MACE-MPA-0 (machine-learned potential) predicts that orthorhombic Ba2ZrTiO6 (space group Pmm2, orthorhombic) (+1% equibiaxial strain in (010), other strain components zero) has an energy relative to the unstrained cell of 2.592 meV/atom and a mean in-plane stress, positive in tension of 2.781 GPa.